Calculated properties

formula  space group  case  method  ΔH_f [eV/atom]  experiment
FeCoAs  P4/nmm  -  r2SCAN meta-GGA  -0.1  -
rhombohedral Ti6RhIr  R-3, #148  -  DFT (PBE)  -0.5  -
orthorhombic Ni2SiP  Pmn21, #31  -  r2SCAN meta-GGA  -0.4  -
rhombohedral NaCuV2O6  R-3, #148  -  r2SCAN meta-GGA  -2.2  -
monoclinic TlP4Cl  P21/m, #11  -  r²SCAN+rVV10  -0.4  -
trigonal Li2HfBr6  P-31m, #162  -  r²SCAN+rVV10  -1.7  -
monoclinic Mn2MoCl7  C2, #5  -  r²SCAN+rVV10  -1.5  -
K2Hg6S7  P-421m  -  HSEsol  -0.5  -
monoclinic Ra2FeO4  C2/m, #12  -  r2SCAN meta-GGA  -2.3  -
monoclinic WMoI2Br4  C2, #5  -  r²SCAN+U  -0.6  -
MnNiRuSb  F-43m  -  r2SCAN meta-GGA  -0.1  -
trigonal Rb2BaHfSi2O8  P-3m1, #164  -  HSE06 hybrid DFT  -2.9  -
AgCoCrS3  P3m1  -  r2SCAN meta-GGA  -0.6  -
orthorhombic WCoGe  Pnma, #62  -  r2SCAN meta-GGA  0.1  -
tetragonal BOF  P41, #76  -  r²SCAN0  -2.8  BOF (phase not stated): formation enthalpy -2.826 eV/atom (298.15 K, solution calorimetry)
monoclinic Mn(OH)3·H2O  P21, #4  -  r²SCAN+U+rVV10  -1.3  -
Sc2Ti2Mn3Fe5  P-6m2  -  r2SCAN meta-GGA  -0.1  -
monoclinic Ho2HgO4  C2/m, #12  -  r2SCAN meta-GGA  -2.9  -
trigonal NaCo2InS4  P-3m1, #164  -  r²SCAN+rVV10  -0.8  -
Na2CdSiO4  Pmn21  -  r2SCAN meta-GGA  -2.2  -
tetragonal Gd2Rh4CdPb  P4/mmm, #123  -  r2SCAN meta-GGA  -0.6  -
NiP2  Pnnm  -  r2SCAN meta-GGA  -0.4  NiP2 (C2/c): formation enthalpy -0.447 eV/atom (298 K)
orthorhombic PbMn2ThO6  Pmc21, #26  -  PBE+U  -2.4  -
tetragonal CuReO4  I-4, #82  -  DFT (PBEsol)  -1.3  -
cubic Cs2LaInI6  Fm-3m, #225  -  HSEsol  -1.4  -
monoclinic Ta2V3Os3  C2, #5  spin-unpolarized  r2SCAN meta-GGA  -0.3  -
CaIr2In9  P6/mmm  -  r2SCAN meta-GGA  -0.3  -
tetragonal TiNb2O3  P4/mmm, #123  -  r²SCAN+U  -2.4  -
monoclinic Hg2P2Se6  C2/c, #15  -  r²SCAN+D4  -0.2  -
CsBF4  F-43m  -  r²SCAN0  -3.3  CsBF4 (Pnma): formation enthalpy -1887.8 kJ/mol (298 K)
rhombohedral ZrIBr  R3m, #160  -  r²SCAN+D4  -1.2  -
DyRh4Pb  P63mc  -  r2SCAN meta-GGA  -0.4  -